Ge(100)-(2×1)-H with singly H-terminated dimer atoms, reaction Ge-H* + Ta(NMe2)5 → Ge-Ta(NMe2)4* + HNMe2 (ligand exchange on a hydrogen-ended surface), A = 1.28 nm² per surface cell
functional: r²SCAN+rVV10
length of the new Ta-Ge bond in the product: 2.90 Å